## SnSi3C2Ge2 (space group Pmm2)
GGA-PBEsol results
density of states N(E) averaged over approximately EF ± 0.2 eV: 0.228 states/eV per atom

## SnTiSe4, nanosheet, strained -1% along both in-plane axes
GGA-PBE results
density of states N(E) averaged over approximately EF ± 0.2 eV: 0.232 states/eV per atom
E(ε) − E(0): 1.884 meV/atom
avg. in-plane σ2D (tension > 0): -0.748 N/m

## LiCrRu2 (space group Fm-3m), +0.5% biaxial strain in the (001) plane
GGA-PBE results
density of states N(E) averaged over approximately EF ± 0.2 eV: 0.825 states/eV per atom
mean Fermi speed: 3.432 10⁵ m/s
E(ε) − E(0): 0.488 meV/atom
half-trace of the in-plane stress tensor (compression negative): 1.425 GPa

## BiPtRhAg (space group F-43m), in the LiRhPtBi lattice
GGA-PBE results
density of states N(E) averaged over approximately EF ± 0.2 eV: 0.738 states/eV per atom
mean Fermi speed: 4.122 10⁵ m/s